formula, system, functional, remark, result
"a rearranged form of amorphous InGaZnO4 with OH, after replacing 3.4 OH per nm² by Cl", 1.16 nm² cell, HSE06//r2SCAN+rVV10, "a rebuilt layer, which a real surface needn't reach; one patch of a glass that a learned potential made", "vacuum level shift relative to the unmodified surface, referenced to the electrostatic potential deep in the slab 0.76 eV"
a-HfO2 (6.7 OH/nm²), "inhibitor layer of (tert-butyl)(dimethylamino)dimethylsilane (bound by SiMe2(tBu)(NMe2) + H* → SiC6H15* + C2H7N), 1.19 nm² surface unit cell, packing density 0.8 molecules/nm²", r2SCAN+rVV10, one patch of a glass that a learned potential made; this layer may not form, "highest occupied level of the slab relative to vacuum -5.71 eV; lowest unoccupied state of the slab, referenced to vacuum -1.43 eV"
"a-Al2O3 surface, no adsorbates", "reaction Al(CH3COO)2* + CH3COOH(g) → Al(CH3COO)3* + H* (on O) at a top Al atom (originally bonded to 3 O), surface area of 1.11 nm² per cell", r2SCAN+rVV10, not checked against measurements; one patch of a glass that a learned potential made, energy change on ligand uptake -1.60 eV
non-crystalline In–Ga–Zn oxide with [In]:[Ga]:[Zn] = 1:3:6, "Zn atom (bonded to 4 O at 1.92 to 2.13 Å), undefected host, quenched structure no. 4", r2SCAN with semicore states, such values missed their lab check; a learned potential made the glass, ⁶⁷Zn quadrupole coupling constant (C_Q) 38.8 MHz